DFT-r2SCAN predicts that Ru₃TiO₈ (Immm, orthorhombic) has an atomic volume of 10.6 Å3/atom.
DFT-r2SCAN predicts that Zr₆Sc₃C₈ (P-31m, trigonal) has an atomic volume of 14.0 Å3/atom.
r2SCAN+rVV10 gives Ga₂CoLi (Fm-3m, cubic) an atomic volume of 12.2 Å3/atom.
DFT-r2SCAN predicts that Y₄AlO₁₀As (Cc, monoclinic) has an atomic volume of 14.0 Å3/atom.